Computed values

At the DFT-HSE06 level, a (11-20) slab of zinc telluride (P6_422) (d_slab = 9.2 Å) shows a calculated band gap of 1.31 eV. Experimentally, bulk ZnTe (sphalerite, F-43m) has a band gap of 2.2 eV.
At the DFT-r2SCAN level, a neutral missing lanthanum atom in La6In2NO (Fm-3m) (40-atom cell, μi = μi(pure element)) (remark: doubtful) shows a formation energy E_f of 2.07 eV.
At the HSE06+D3(BJ) level, arsenic incorporated on the sulfur sublattice (site 5 of 7) in HfSn3S7Se (Cm) (on 1 of 14 sublattice sites) shows a calculated widest band gap in the vicinity of the Fermi level of 0.661 eV, a calculated energy gap between occupied and unoccupied states of 0.661 eV, a total spin magnetic moment of the cell of 1 μB and a largest on-site spin moment of 0.467 μB.
At the DFT-PBEsol level, the (11-20) surface of LuLaO2 (R-3m) (6.7 Å film) shows an electronic DOS in a window of about ±0.2 eV centered on the Fermi energy of 0.549 states/eV per atom.
At the DFT-HSE06 level, a (0 0 1) slab of PdCu2 (I4/mmm) (d_slab = 13.4 Å) shows a calculated band gap of 0.00 eV.
According to DFT-r2SCAN, a (11-20) slab of BaLa3 (thickness of about 11 Å, with substitution of the outermost Ba by Ca) has an E_vac − EF of 2.88 eV.
At the DFT-PBEsol level, Cs2MnSe2 (Ibam) (remark: not the ground state) shows a largest on-site spin moment of 4.231 μB.
At the DFT-r2SCAN level, a (1 0 0) slab of HfTiNb2Ge2 (I4mm) (d_slab = 3.8 Å) shows an E_vac − EF of 3.86 eV.
According to MACE-MPA-0+D3(BJ) (machine-learned potential), Sn substituting for P (4-fold site) in Sr2Zn2P3 (P-1) (1 in 12) has an energy of substitution of 1.82 eV.
According to DFT-r2SCAN, a (1 0 0) slab of SrO3 (Aea2) (d_slab = 11.7 Å) has a valence band maximum below the vacuum level of 4.29 eV.
At the MACE-MPA-0 (machine-learned potential) level, FeCoRu2Ga4 (I4mm) shows an E_form of -0.23 eV atom⁻¹.
According to TASK, a (0 1 0) slab of KCl2 (C2/m) (d_slab = 4.3 Å) has a CBM depth below vacuum of 3.10 eV.
At the DFT-HSE06 level, platinum incorporated on the iridium sublattice in La2Ir2Ni (C2/m) (on 1 of 12 sublattice sites) shows an electronic DOS in a window of about ±0.4 eV centered on the Fermi energy of 0.424 states/eV per atom.
At the DFT-HSE06 level, a (001) film of Zr3NbBi (about 11 Å thick (on the ordered crystal's own axes)) shows an E_vac − EF of 4.18 eV.
According to DFT-r2SCAN, the (100) surface of YGe3 (Cmcm) (10.0 Å film) has a surface formation energy of 1.26 J/m^2.
According to vdW-DF2, a sheet of ZrSnSe4 (Imm2) (1 layer) (remark: doubtful) has a valence band maximum below the vacuum level of 6.01 eV.